a-In-Zn-O (cation ratio In:Zn = 2:1), O atom (neighbours Zn at 2.05 Å (which has 4 O), In at 2.06 Å (4 O), In at 2.16 Å (6 O), In at 2.24 Å (5 O)), defect-free, melt-quenched sample 1, broadened by 1 eV, energy scale aligned to the experimental peak of ZnO by r2SCAN with a full core hole (remark: not checked against measurements; a learned potential made the glass) => peak cross-section of the O K-edge absorption (1st of 3 peaks) 0.73 Mb, peak cross-section of the O K-edge absorption (2nd of 3 peaks) 0.88 Mb, peak cross-section of the O K-edge absorption (3rd of 3 peaks) 0.89 Mb
gas-phase dissociative ionization e⁻ + Ti(OMe)3(OSiMe3) → Ti(OMe)2(OSiMe3) + OCH3⁺ (rearranged) + 2 e⁻ by ωB97M-V//ωB97X-D3(BJ) (remark: not checked against measurements) => thermochemical threshold energy at 0 K 11.06 eV
θ-Al2O3 (C2/m), Mg on Al's site next to a vacancy of Al, charge -1, spin 3/2, on the Al site with 4 O at a mean 1.77 Å and the Al site with 6 O at a mean 1.93 Å, about Cs symmetry, nucleus: O with 3 Al at 1.89 to 1.91 Å and 1 O at 2.17 Å, 5.57 Å from the atom with the most spin by DD-PBE0 on HSE06 geometries (remark: the ground state is unsure) => isotropic ¹⁷O hyperfine coupling a -12.3 MHz, axial ¹⁷O hyperfine coupling b (A∥ = a + 2b) -30.5 MHz, quadrupole coupling eQVzz/h of ¹⁷O -8.75 MHz, net spin on the atom (in its Voronoi cell) 0.554 electrons
shorted FeCAP made of (111)-oriented Pca21 HfO2 and Ru(0001) electrodes, 10 cation layers thick, hcp Ru strained to match the film, abrupt interfaces, single domain, polarization relative to cubic fluorite by RPBE on r2SCAN+rVV10 geometries (remark: the same calculation in r2SCAN+rVV10 missed its lab check; includes any change in the interface's bonding) => change in the electron barrier on polarization switching (pointing away from the electrode minus toward it) -0.25 eV
adsorbate-free wurtzite-structure ZnO(10-10), ordered monolayer of the carboxylic acid C12H25NO2 (R-COOH → RCOO* + H*, R = 11-aminoundecyl, H* on a surface anion), 2.98 molecules per square nanometre, with 1 in the computational cell by r2SCAN+rVV10 on rev-vdW-DF2 geometries (remark: not checked against measurements) => reaction energy per molecule (from the uncoated surface and the gas, negative if favourable) -3.44 eV
Pt(s) formation from PtF6(g) and 3 CH3CH(CH3)OH(g) with 3 CH3C(CH3)O(g) and 6 HF(g) as by-products by CCSD(T) with measured sublimation enthalpies => reaction enthalpy at 298 K -9.68 eV
gas-phase reaction MoCp2 + Si(OOH)(OSiH3)3 → MoH(OOSi(OSiH3)3)Cp2, second reactant: a molecular model of a hydroperoxide; surface modeled: silica by PBE0-D3(BJ)//ωB97X-D3(BJ) (remark: not checked against measurements) => activation enthalpy at 298 K (from separated reactants, singlet path) 9.1 kJ/mol
interstitial O in the Pd(111) subsurface, 3 O* per cell, areal density 5.0 nm⁻², weakest-binding one moved to its minimum-energy site in the first 2.15 Å under the surface, other O* staying adsorbed by rev-vdW-DF2 => largest displacement of a host atom (in the cell, from all its O atoms together) 0.67 Å, strain energy of the host lattice (in the cell, from all its O atoms together) 1.19 eV
bare Re(0001) substrate, ordered monolayer of the thiol C8H18S (R-SH → RS* + ½ H2, R = octyl), 5.08 molecules per square nanometre, with 1 in the computational cell by rev-vdW-DF2 (remark: this kind of calculation missed its lab check; such changes were mostly too negative) => change in work function on coating -1.74 eV
carbon-doped polar orthorhombic Hf0.5Zr0.5O2 (space group Pca2_1), C on 1.56% of anion sites, compensating V_O on 1.56% of O sites, mechanically free, single Hf16Zr16CO62 SQS, monodomain, long axis as 1, polarization as 3, sign of P taken from the fluorite reference by hybrid DFT (HSE06) (remark: not checked against measurements) => piezoelectric constant e33 -0.96 C/m², piezoelectric constant e31 -1.62 C/m², piezoelectric constant e32 -1.31 C/m², piezoelectric constant e15 -0.22 C/m², piezoelectric constant e24 0.69 C/m²
cubic GaAs, (V_Ga + As_Ga) complex, charge -2, spin 1/2, about Cs symmetry, nucleus: As with 3 Ga at 2.43 to 2.44 Å, 7.84 Å from the atom with the most spin by r2SCAN on HSE06 geometries (remark: rough, as it's sensitive to the k-mesh) => quadrupole coupling eQVzz/h of ⁷⁵As -35.0 MHz
monoclinic HfO2 (P21/c), Ta on Hf's site next to interstitial H, charge 0 by DFT (r2SCAN) (remark: such values missed their lab check) => initial-state O 1s binding-energy shift from the perfect crystal (one atom 1.9 Å from the defect's centre, the lower in value of 2 sorts there) 0.10 eV, initial-state O 1s binding-energy shift from the perfect crystal (one atom 1.9 Å from the defect's centre, the higher in value of 2 sorts there) 0.26 eV, initial-state O 1s binding-energy shift from the perfect crystal (one atom 2.0 Å from the defect's centre) 0.46 eV, initial-state O 1s binding-energy shift from the perfect crystal (one atom 2.1 Å from the defect's centre) 0.06 eV, initial-state O 1s binding-energy shift from the perfect crystal (one atom 2.8 Å from the defect's centre) 0.07 eV, initial-state O 1s binding-energy shift from the perfect crystal (one atom 2.9 Å from the defect's centre) 0.02 eV
NiAl(110) / SiO2(0001) α-quartz (O-terminated) coincidence interface containing interstitial B, Γ = 1/1.74 atoms/nm², 15:8 interface supercell, twisted by 30°, SiO2 lattice strained 2.9% and 0.8% by RPBE (remark: the same calculation in r2SCAN missed its lab check; an idealized interface, with no sites tried inside the SiO2; the partner has distorted; may depend strongly on the coverage; on the faces it's nearly two separate defects; the fracture surfaces are metastable; the conductor would break within itself first; the bare oxygen-rich face may have a lower form) => Rice-Wang change in the work of separation per solute atom (negative if embrittling) (solute on the NiAl fracture surface) 0.32 eV
clean β-Si3N4(10-10) surface, surface Si atom (bonded to 3 N, and to P of the adsorbate; 0.2 Å above the adsorbate-free surface's top heavy atom) beside intact adsorbed PH3, adsorbed at an areal density of 0.76/nm² by r2SCAN on r2SCAN+rVV10 geometries => Bader charge of Si (ground state) 3.00 e, Bader charge of Si (with the core hole, counting its charge) 2.72 e
rutile SnO2, (V_O + Ga_Sn) complex, charge +2, spin 1/2, about Cs symmetry, nucleus: O with 1 Ga at 2.19 Å and 2 Sn at 2.20 to 2.21 Å, with the most spin by hybrid DFT (HSE06) => net p spin on the atom (in its PAW sphere) 0.721 electrons
wurtzite AlN (P63mc), (Mg_Al + Mg_Al) complex, charge -1, spin 1/2, about Cs symmetry, nucleus: Al with 4 N at 1.85 to 1.90 Å, 2.95 Å from the atom with the most spin by r2SCAN on HSE06 geometries => quadrupole coupling eQVzz/h of ²⁷Al -3.84 MHz, net spin on the atom (in its Voronoi cell) -0.005 electrons